the reaction HCOOH* → CHOH* + O* on Ru(0001) precovered with 11.8 F per nm², 1.02 nm² cell; harmonic transition-state theory on rev-vdW-DF2 (remark: this method missed its lab check on clean surfaces' barriers); log10 of the forward rate constant in s⁻¹ (200 °C): -5.7; log10 of the forward rate constant in s⁻¹ (300 °C): -2.6; log10 of the forward rate constant in s⁻¹ (400 °C): -0.5; log10 of the backward rate constant in s⁻¹ (300 °C, per site at unit coverages): 8.7; log10 of the reaction probability per collision from the gas (300 °C, if the layer doesn't block it): -8.5
conversion of surface-bound Mo(N(CH₃)₂)4 into Mo(CH₃NCH₂)(N(CH₃)₂)3* and an adsorbed H atom on a (110) molybdenum surface with a coadsorbed CH₃ layer of 5.7 per nm², in-plane cell area 1.75 nm²; harmonic transition-state theory on r²SCAN+rVV10//rev-vdW-DF2 (remark: the same calculation in rev-vdW-DF2 missed its lab check on clean surfaces' barriers; may be too fast, as any rise to the separated fragments isn't counted); log10 of the forward rate constant in s⁻¹ (200 °C): 10.5; log10 of the forward rate constant in s⁻¹ (300 °C): 10.9; log10 of the forward rate constant in s⁻¹ (400 °C): 11.1
Rh(CH₂CHCH₂)₃(ads) → Rh(CH₂CHCH₂)₂(CH₂CHCH)(ads) + H(ads) on Rh(211) at a H precoverage of 11.2 nm⁻², in-plane cell area 1.78 nm²; harmonic transition-state theory on rev-vdW-DF2 (remark: this method missed its lab check on clean surfaces' barriers; only an estimate, as no saddle converged; may be too fast, as any rise to the separated fragments isn't counted); log10 of the forward rate constant in s⁻¹ (200 °C): 12.4; log10 of the forward rate constant in s⁻¹ (300 °C): 12.6; log10 of the forward rate constant in s⁻¹ (400 °C): 12.8
reaction Ir(CH2CHCHCH2)(Cp)* → Ir(Cp)* + CH2CHCHCH2* on Ir(211) precovered with 7.7 CO per nm², in-plane cell area 1.82 nm²; harmonic transition-state theory on rev-vdW-DF2 (remark: this method missed its lab check on clean surfaces' barriers; the saddle has no imaginary mode on a rigid slab; may be too fast, as any rise to the separated fragments isn't counted); log10 of the forward rate constant in s⁻¹ (200 °C): 9.4; log10 of the forward rate constant in s⁻¹ (300 °C): 10.0; log10 of the forward rate constant in s⁻¹ (400 °C): 10.4; log10 of the reaction probability per collision from the gas (300 °C, if the layer doesn't block it): 0.0
the reaction NH* + O* → OH* + N* on Al/Cu-terminated η2-CuAl(001) (axes b < c < a); harmonic transition-state theory on RPBE//rev-vdW-DF2; log10 of the forward rate constant in s⁻¹ (200 °C, per site at unit coverages): -2.9; log10 of the forward rate constant in s⁻¹ (300 °C, per site at unit coverages): -0.2; log10 of the forward rate constant in s⁻¹ (400 °C, per site at unit coverages): 1.7; log10 of the backward rate constant in s⁻¹ (300 °C, per site at unit coverages): 5.3
the reaction SiH2I2* → SiH2I* + I* on Si-terminated NbSi2(10-12) precovered with 5.2 I per nm², 1.53 nm² cell; harmonic transition-state theory on optB88-vdW//rev-vdW-DF2 (remark: the same calculation in rev-vdW-DF2 missed its lab check on clean surfaces' barriers; the surface itself rearranges; a lower path, on which other bonds change too, may exist); log10 of the forward rate constant in s⁻¹ (200 °C): -0.4; log10 of the forward rate constant in s⁻¹ (300 °C): 1.8; log10 of the forward rate constant in s⁻¹ (400 °C): 3.3
Pt(CH₃)₂(CO)₂* → Pt(CH₂)(CH₃)(CO)₂* + H* step on PtSi(011) with Si termination, axes b < a < c, and 17.7 Pt per nm² preadsorbed, in-plane cell area 1.58 nm²; harmonic transition-state theory on r²SCAN+rVV10//rev-vdW-DF2 (remark: the same calculation in rev-vdW-DF2 missed its lab check on clean surfaces' barriers; an adsorbed state may be short-lived; it may split as it lands; the surface itself rearranges; only an estimate, as no saddle converged; may be too fast, as any rise to the separated fragments isn't counted); log10 of the forward rate constant in s⁻¹ (200 °C): 9.0; log10 of the forward rate constant in s⁻¹ (300 °C): 9.6; log10 of the forward rate constant in s⁻¹ (400 °C): 10.0
MoI₄* + SiCl₃* → MoI₃* + SiCl₃I* on Mo/Si-terminated t-MoSi₂(110); harmonic transition-state theory on r²SCAN+rVV10//rev-vdW-DF2 (remark: the same calculation in rev-vdW-DF2 missed its lab check on barriers); log10 of the forward rate constant in s⁻¹ (200 °C, per site at unit coverages): 2.9; log10 of the forward rate constant in s⁻¹ (300 °C, per site at unit coverages): 4.8; log10 of the forward rate constant in s⁻¹ (400 °C, per site at unit coverages): 6.2; log10 of the backward rate constant in s⁻¹ (300 °C, per site at unit coverages): 13.1
dissociation of adsorbed CH₃C(CH₂)OH into adsorbed CH₃C(CH)OH and H on the Al/Ru-terminated RuAl(110) surface; harmonic transition-state theory on optB88-vdW//rev-vdW-DF2 (remark: the same calculation in rev-vdW-DF2 missed its lab check on barriers); log10 of the forward rate constant in s⁻¹ (200 °C): 12.0; log10 of the forward rate constant in s⁻¹ (300 °C): 12.2; log10 of the forward rate constant in s⁻¹ (400 °C): 12.4; log10 of the backward rate constant in s⁻¹ (300 °C, per site at unit coverages): 8.0; log10 of the reaction probability per collision from the gas (300 °C): 0.0
reaction CH3* → CH2* + H* on Ru/Si-terminated CsCl-type RuSi(110) precovered with 8.2 CH3 per nm², in-plane cell area 0.97 nm²; harmonic transition-state theory on r²SCAN+rVV10//rev-vdW-DF2 (remark: the same calculation in rev-vdW-DF2 missed its lab check on clean surfaces' barriers; the surface itself rearranges; the layer rearranges into a higher form than its reference, and a lower one may exist); log10 of the forward rate constant in s⁻¹ (200 °C): 10.8; log10 of the forward rate constant in s⁻¹ (300 °C): 11.1; log10 of the forward rate constant in s⁻¹ (400 °C): 11.4; log10 of the backward rate constant in s⁻¹ (300 °C, per site at unit coverages): 10.3
reaction of adsorbed Hf(NH₃)I to give adsorbed Hf(NH₂)(HI) on a slab of HfN(100) terminated by Hf/N; harmonic transition-state theory on r²SCAN+rVV10//rev-vdW-DF2 (remark: the same calculation in rev-vdW-DF2 missed its lab check on barriers; probably too high; only an estimate, as no saddle converged; a reactant or product has no intact minimum); log10 of the forward rate constant in s⁻¹ (200 °C): 4.0; log10 of the forward rate constant in s⁻¹ (300 °C): 5.5; log10 of the forward rate constant in s⁻¹ (400 °C): 6.6
the reaction SiH2Cl2* → SiHCl2* + H* on Si-terminated tetragonal WSi2(112) precovered with 8.0 Cl per nm², 1.24 nm² cell; harmonic transition-state theory on r²SCAN+rVV10//rev-vdW-DF2 (remark: the same calculation in rev-vdW-DF2 missed its lab check on clean surfaces' barriers; the surface itself rearranges; the layer rearranges into a lower form than its reference; the layer has a lower arrangement that the search missed; counts from the reactant's rearranged layer; the top may be too high, as its layer is in a higher form than the reactant's; may include a further rebuilding of the surface); log10 of the forward rate constant in s⁻¹ (200 °C): -12.6; log10 of the forward rate constant in s⁻¹ (300 °C): -8.3; log10 of the forward rate constant in s⁻¹ (400 °C): -5.3
reaction MoO2Cl2* + Si* → MoO2Cl* + SiCl* on Si-terminated Mo3Si(110) precovered with 11.8 O per nm², in-plane cell area 1.35 nm²; harmonic transition-state theory on RPBE//rev-vdW-DF2 (remark: the surface itself rearranges; the layer rearranges into a higher form than its reference, and a lower one may exist; it may split as it lands; the layer has a lower arrangement that the search missed; the barrier may be too high, as the path starts above the reactants' lowest state); log10 of the forward rate constant in s⁻¹ (200 °C, per site at unit coverages): -30.9; log10 of the forward rate constant in s⁻¹ (300 °C, per site at unit coverages): -23.2; log10 of the forward rate constant in s⁻¹ (400 °C, per site at unit coverages): -17.8
Ni(CH₂CHCH₂)₂* → Ni(CH₂CHCH₂)(CH₂CCH₂)* + H* step on Ni-terminated δ-Ni₂Si (100) (indexed with b < a < c) bearing a precoverage of 22.9 Ni per square nanometre, in-plane cell area 1.05 nm²; harmonic transition-state theory on rev-vdW-DF2 (remark: this method missed its lab check on clean surfaces' barriers; close to its periodic image, so may depend on the cell's size; an adsorbed state may be short-lived; the program warned about an electronic state; only an estimate, as no saddle converged; may be too fast, as any rise to the separated fragments isn't counted); log10 of the forward rate constant in s⁻¹ (200 °C): 4.7; log10 of the forward rate constant in s⁻¹ (300 °C): 6.1; log10 of the forward rate constant in s⁻¹ (400 °C): 7.1
elementary step AlI₃* → AlI₂* + I* on NiAl(110) (Al/Ni termination) precovered with 3.7 cyclopentadienyl (Cp) per nm², in-plane cell area 1.64 nm²; harmonic transition-state theory on rev-vdW-DF2 (remark: this method missed its lab check on clean surfaces' barriers; an adsorbed state may be short-lived; it may split as it lands; the barrier may be too high, as the path starts above the reactants' lowest state; the saddle has no imaginary mode on a rigid slab; may be too fast, as any rise to the separated fragments isn't counted); log10 of the forward rate constant in s⁻¹ (200 °C): -4.4; log10 of the forward rate constant in s⁻¹ (300 °C): -1.5; log10 of the forward rate constant in s⁻¹ (400 °C): 0.6
cyclo[CH₂CH₂CH₂CH₂CHCH]* → cyclo[CH₂CH₂CH₂CHCHCH]* + H* on Pt(111); harmonic transition-state theory on RPBE//rev-vdW-DF2; log10 of the forward rate constant in s⁻¹ (200 °C): 4.0; log10 of the forward rate constant in s⁻¹ (300 °C): 5.5; log10 of the forward rate constant in s⁻¹ (400 °C): 6.5; log10 of the backward rate constant in s⁻¹ (300 °C, per site at unit coverages): 5.4; log10 of the reaction probability per collision from the gas (300 °C): -10.2
CH₃CCHC(CH₃)O(ads) → CH₃CCHCCH₃(ads) + O(ads) on Al/Cu-terminated θ-CuAl₂(101); harmonic transition-state theory on optB88-vdW//rev-vdW-DF2 (remark: the same calculation in rev-vdW-DF2 missed its lab check on barriers; the surface itself rearranges); log10 of the forward rate constant in s⁻¹ (200 °C): 8.1; log10 of the forward rate constant in s⁻¹ (300 °C): 9.1; log10 of the forward rate constant in s⁻¹ (400 °C): 9.9; log10 of the backward rate constant in s⁻¹ (300 °C, per site at unit coverages): -1.8
reaction Zr(N(CH3)2)3(Cp)* + H* → Zr(N(CH3)2)3* + CpH* on Al-terminated D023-ZrAl3(110); harmonic transition-state theory on rev-vdW-DF2 (remark: this method missed its lab check on barriers; a lower path, on which other bonds change too, may exist; a lower minimum lies just before the saddle); log10 of the forward rate constant in s⁻¹ (200 °C, per site at unit coverages): -1.4; log10 of the forward rate constant in s⁻¹ (300 °C, per site at unit coverages): 1.0; log10 of the forward rate constant in s⁻¹ (400 °C, per site at unit coverages): 2.6
the reaction CH3CH(CH3)NCHCHNC(CH3)CH3* → CH3C(CH3)NCHCH* + CH3CH(CH3)N* on Al-terminated Ni2Al3(10-11); harmonic transition-state theory on optB88-vdW//rev-vdW-DF2 (remark: the same calculation in rev-vdW-DF2 missed its lab check on barriers); log10 of the forward rate constant in s⁻¹ (200 °C): 2.2; log10 of the forward rate constant in s⁻¹ (300 °C): 4.1; log10 of the forward rate constant in s⁻¹ (400 °C): 5.5; log10 of the backward rate constant in s⁻¹ (300 °C, per site at unit coverages): -1.6
the reaction SiH2I2* → SiH2I* + I* on Si-terminated MnP-type RhSi(011) (axes b < a < c) precovered with 10.1 F per nm², 1.58 nm² cell; harmonic transition-state theory on r²SCAN+rVV10//rev-vdW-DF2 (remark: the same calculation in rev-vdW-DF2 missed its lab check on clean surfaces' barriers; the surface itself rearranges; the layer rearranges into a lower form than its reference; the layer has a lower arrangement that the search missed; the barrier may be too high, as the path starts above the reactants' lowest state; counts from the reactant's rearranged layer; the top may be too high, as its layer is in a higher form than the reactant's; may include a further rebuilding of the surface); log10 of the forward rate constant in s⁻¹ (200 °C): -24.6; log10 of the forward rate constant in s⁻¹ (300 °C): -18.2; log10 of the forward rate constant in s⁻¹ (400 °C): -13.8
SiCl₄* → SiCl₃* + Cl* step on Si-terminated CoSi₂(111) at a 1,4-diisopropyl-1,4-diazabutadiene (iPr-dad) precoverage of 0.7 nm⁻², 1.49 nm² cell, iPr-dad: 1,4-diisopropyl-1,4-diazabutadiene; harmonic transition-state theory on rev-vdW-DF2 (remark: this method missed its lab check on clean surfaces' barriers; may be too fast, as any rise to the separated fragments isn't counted); log10 of the forward rate constant in s⁻¹ (200 °C): 2.6; log10 of the forward rate constant in s⁻¹ (300 °C): 4.3; log10 of the forward rate constant in s⁻¹ (400 °C): 5.5; log10 of the reaction probability per collision from the gas (300 °C, if the layer doesn't block it): -7.2
cyclo[CH(SiI₂)CHCHCHCH]* -> (Cp)* + SiI₂* on Si-terminated Mo₅Si₃(110); harmonic transition-state theory on RPBE//rev-vdW-DF2; log10 of the forward rate constant in s⁻¹ (200 °C): 4.2; log10 of the forward rate constant in s⁻¹ (300 °C): 5.8; log10 of the forward rate constant in s⁻¹ (400 °C): 7.0; log10 of the backward rate constant in s⁻¹ (300 °C, per site at unit coverages): 6.5
elementary step SiBr₃CH₃* → SiBr₃* + CH₃* over silicon-terminated ZrSi₂(021) indexed with c < a < b; harmonic transition-state theory on optB88-vdW//rev-vdW-DF2 (remark: the same calculation in rev-vdW-DF2 missed its lab check on barriers; only an estimate, as no saddle converged; further bonds break past the saddle); log10 of the forward rate constant in s⁻¹ (200 °C): 0.6; log10 of the forward rate constant in s⁻¹ (300 °C): 2.7; log10 of the forward rate constant in s⁻¹ (400 °C): 4.1; log10 of the backward rate constant in s⁻¹ (300 °C, per site at unit coverages): -7.0; log10 of the reaction probability per collision from the gas (300 °C): -9.2
reaction Ti(CH3)Cl3* + Al* → Ti(CH3)Cl2* + AlCl* on Al-terminated γ-TiAl(110) precovered with 17.5 Al per nm², in-plane cell area 1.37 nm²; harmonic transition-state theory on RPBE//rev-vdW-DF2 (remark: only an estimate, as no saddle converged; may be too fast, as any rise to the separated fragments isn't counted); log10 of the forward rate constant in s⁻¹ (200 °C, per site at unit coverages): 13.0; log10 of the forward rate constant in s⁻¹ (300 °C, per site at unit coverages): 12.9; log10 of the forward rate constant in s⁻¹ (400 °C, per site at unit coverages): 12.8
the reaction SiH2I2* → SiHI2* + H* on Ni/Si-terminated NiSi(111) precovered with 8.6 CO per nm², 1.16 nm² cell; harmonic transition-state theory on optB88-vdW//rev-vdW-DF2 (remark: the same calculation in rev-vdW-DF2 missed its lab check on clean surfaces' barriers; the surface itself rearranges; it may split as it lands; the layer rearranges into a higher form than its reference, and a lower one may exist; the barrier may be too low, as DFT didn't follow the whole path); log10 of the forward rate constant in s⁻¹ (200 °C): -8.8; log10 of the forward rate constant in s⁻¹ (300 °C): -5.1; log10 of the forward rate constant in s⁻¹ (400 °C): -2.5